Computed values

HSE06 hybrid DFT run on MnTi3Se6 [#148] finished: theoretical energy band gap = 0.6 eV
r²SCAN+rVV10 run on Ba2Cd3Bi4 [Cmce] finished: plasma frequency ω_p = 2.85 eV, RMS Fermi velocity = 5.38 ×10⁵ m/s, product of resistivity and mean free path = 39.5 ×10⁻¹⁶ Ω m², ħω_p,min = 1.30 eV, largest principal value of ω_p = 4.43 eV, resistivity scaling figure of merit ρλ for the best axis = 19.3 ×10⁻¹⁶ Ω m²